With SCAN+rVV10, we obtain for S3Ti (P21/m, no. 11) (+3% shear deformation between [010] and [001]) an energy relative to the unstrained cell of -0.034 meV/atom and a shear stress of 0.846 GPa.
Calculations on Cu2In3Ti3 (P-62m, no. 189) ((0001) biaxial strain, ε = +1.6%) with HSE06 (remark: doubtful) yield an energy relative to the unstrained cell of 5.075 meV/atom and a mean in-plane stress, positive in tension of 2.906 GPa.
With PBEsol, we obtain for Ag2SeSiTe2 (Cmc21, no. 36) ((100) biaxial strain, ε = +0.8%) an energy relative to the unstrained cell of 0.725 meV/atom and a mean in-plane stress, positive in tension of 0.545 GPa.
With SevenNet-l3i5 (machine-learned potential), we obtain for Ag12AuCu (Cmmm, no. 65) (uniaxial [100] strain of +1%, laterally clamped) an energy relative to the unstrained cell of 0.641 meV/atom and a uniaxial stress, positive in tension of 1.153 GPa.
Calculations on Cl4Cu4I2KRb (Pm, no. 6) ((100) in-plane biaxial strain of +4.5%, no out-of-plane cell relaxation) with PET-OMat-S (machine-learned potential) yield an energy relative to the unstrained cell of 8.917 meV/atom and a mean in-plane stress, positive in tension of 0.983 GPa.
With PET-OMat-S (machine-learned potential), we obtain for CrPt (P4/mmm) (-3% uniaxial strain along [001]) an energy relative to the unstrained cell of 5.451 meV/atom and a uniaxial stress, positive in tension of -4.642 GPa.
With PBEsol, we obtain for Ag2GeS3 (Cc, no. 9) ((001) biaxial strain, ε = -3%) an energy relative to the unstrained cell of 11.43 meV/atom and a mean in-plane stress, positive in tension of -2.595 GPa.
Calculations on Hf5Pd (Cmmm, no. 65) (uniaxial strain ∥ [100]: +0.5%) with PET-OMAD-S (machine-learned potential) yield an energy relative to the unstrained cell of 0.158 meV/atom and a uniaxial stress, positive in tension of 0.516 GPa.